Cr<sub>2</sub>FePt<sub>9</sub> (P4/mmm) / PBEsol+SOC / mean density of states in a window of roughly ±0.4 eV centred on E<sub>F</sub> 1.107 states/eV per atom / highest spin magnetic moment among all atomic sites 3.253 μ_B / largest magnitude of the atomic orbital moment μ<sub>L</sub> 0.160 μ_B
Au<sub>7</sub>Cu (I4/mmm) / SevenNet-l3i5 (machine-learned potential) / Voigt–Reuss–Hill shear modulus 14.69 GPa / VRH-averaged elastic modulus E 42.55 GPa / elastic stiffness constant C<sub>11</sub> 155.7 GPa / elastic stiffness constant C<sub>12</sub> 130.9 GPa / elastic stiffness constant C<sub>13</sub> 127.4 GPa / elastic stiffness constant C<sub>33</sub> 151.2 GPa
AgAlHfSe<sub>4</sub> (I-4) / PBEsol / computed minimum vertical band gap 2.037 eV
Ga<sub>2</sub>S<sub>3</sub> (R-3m), external pressure of 4.5 GPa / LDA / computed E<sub>g</sub> 0.0 eV; vs expt.: Ga2S3 (Cc) at ambient pressure: band gap = 3.2 eV
MnCoCd<sub>2</sub> (P4/mmm) / HSE06 (remark: doubtful) / mean atomic volume 17 Å³ per atom
HfVMo<sub>2</sub>N<sub>4</sub> (P3m1), +1% isotropic strain within the (0001) plane / PBEsol+DMFT / maximum dynamically screened moment of a d shell in the paramagnetic state 0.607 μ_B / maximum short-time (τ = 0) d-shell moment 1.827 μ_B / m*/m<sub>band</sub> 1.534
Mn13CoIr2 (P4/mmm) / r2SCAN (remark: doubtful: it relaxed to a cell whose proportions differ from the given one's by over 8%; without LO-TO splitting) / highest phonon wavenumber at q = 0 (without LO–TO splitting) 273 cm^-1
WSb<sub>2</sub> (Pa-3) / r2SCAN / mean density of states in a window of roughly ±0.4 eV centred on E<sub>F</sub> 1.361 states/eV per atom / total energy with respect to the Pnnm structure 444.0 meV atom⁻¹